First-principles data

SevenNet-l3i5 (machine-learned potential) predicts that SrMn$_{2}$Bi$_{2}$ (I4/mmm) (pressurized to 0.5 GPa) (remark: doubtful: it relaxed to a cell whose proportions differ from the given one's by over 8%) has an atomic volume of 27.0 Å³/atom.